Computed values

PBE gives amakinite (iron dihydroxide) a ρ of 3.46 g/cm^3, a formation energy ΔEcp relative to the most competing phases of 180 meV/atom and an atomization energy per atom of 4.03 eV/atom. In the lab, it shows a density of 3.4 g/cm³ (C6 type) and a cohesive energy of 1918.9 kJ/mol (standard enthalpy of atomisation at 298 K).
r²SCAN predicts that Cs3CuCl2F3 in P-1, #2 (remark: the magnetic order is undecided) has a max. atomic moment of 0.75 Bohr magnetons, a spontaneous magnetization of 0.05 T and an E(lowest non-FM order) − E(FM) of 0.0 meV per magnetic atom.
r²SCAN gives manganous oxide (MnO) in P2_1/c, #14 a net magnetic moment μ of 0.00 μB/atom.
r²SCAN predicts that disilver selenide (Ag2Se) in I4_1/acd, #142 (spin-unpolarized) has a ρ of 7.78 g/cm^3, an atomization energy per atom of 2.85 eV/atom and a density of states at the Fermi level of 0.019 per eV per atom. In experiments on Ag2Se (P212121), the density is 8 g/cm³ and the cohesive energy is 2.91 eV per atom (heats of formation).
PET-MAD gives NiAlGe in F-43m (temperature: 1200) an average coefficient of linear thermal expansion between 300 K and 1200 K from MD simulations using a universal machine-learning potential of 13.3 10⁻⁶/K and an axial CTE anisotropy α_max − α_min (300–1200 K, universal MLIP MD) of 0.0 10⁻⁶/K.
r²SCAN predicts that half-Heusler TiPdSb has an E_form of -0.56 eV/atom.
r2SCAN linear response, Monte Carlo predicts that PbBiFeS4 in Imm2 has a Néel temperature from linear-response theory of 506 K.
r²SCAN gives LaPd2B2C in I4/mmm a ρ of 7.93 g/cm^3, a formation energy ΔEcp relative to the most competing phases of 29 meV/atom, an atomization energy per atom of 5.93 eV/atom and a density of states at the Fermi level of 0.32 per eV per atom.
HSE06 gives K2CuMnCl6 in Pbam a computed E_gap of 0.37 eV.
r²SCAN gives MnIrGe in P6_3/mmc, #194 an E_form of -0.35 eV/atom.
r²SCAN predicts that Na3YbF6 in P-31c, #163 has a V/N of 14.8 A^3/atom.
r²SCAN predicts that Cr2V3Se6 in R3 has a ρ of 5.73 g/cm^3 and an atomization energy per atom of 4.24 eV/atom.